crystal & symmetry & system & functional & remark & γ$_{surf}$ [J m-2] \\
\hline
MgHg$_{2}$Se$_{3}$ (010) surface & Imm2 & 12.9 Å thin film & BEEF-vdW & doubtful: it includes the strain energy of another functional's geometry & 0.20 \\
CaAuSb (10$\bar{1}$0) surface & P6$_{3}$mc & 12.1 Å thin film & hybrid DFT (HSE06) & doubtful: it includes the strain energy of another functional's geometry & 0.78 \\